Computed values

θ-Al2O3 (space group C2/m), pair made of an O monovacancy and F on the O site, charge 0, spin 1/2, on the O site with 3 Al at a mean 1.83 Å and the O site with 3 Al at a mean 1.79 Å, about C1 symmetry, nucleus: F with 3 Al at 1.92 to 2.14 Å, part of the defect, 2.14 Å from the atom with the most spin
functional: HSE06 hybrid DFT
remark: in a test radical the isotropic part was over 25% off the all-electron value
¹⁹F isotropic hyperfine interaction A_iso: 315 MHz
anisotropic hf coupling A_aniso of ¹⁹F (A∥ = A_iso + 2A_aniso): 22.0 MHz

amorphous In-Ga-Zn oxide (In:Ga:Zn = 10:1:1), In atom (bonded to 6 O; 3.85 Å from the defect) at an O vacancy (charge +2; the missing O was bonded to 4 In; nearest metals In at 2.3 Å, In at 2.5 Å, In at 2.5 Å, In at 3.1 Å and In at 3.6 Å)
functional: LAK on r²SCAN geometries
remark: such values missed their lab check, which had only other elements; a learned potential made the glass
¹¹⁵In NMR quadrupolar coupling parameter C_Q: 93 MHz

the reaction RuCl2(CO)3* → RuCl(CO)3* + Cl* on Al-terminated RuAl(100) precovered with 5.6 CH3 per nm², 1.07 nm² cell
functional: r²SCAN+rVV10//rev-vdW-DF2
remark: the same calculation in rev-vdW-DF2 missed its lab check on clean surfaces' barriers; the layer rearranges into a higher form than its reference, and a lower one may exist; any barrier to entering the layer is left out
apparent activation barrier, referenced to the gas-phase reactant: -2.37 eV

rutile (TiO2), Ni on the Ti site, total magnetization (μB): 1 for q = -1, 2 for q = -2
functional: DD-r²SCAN
remark: depends on the cell's size; such values missed their lab check
emission bandwidth at 0 K for electron capture by a center of charge -1: 0.57 eV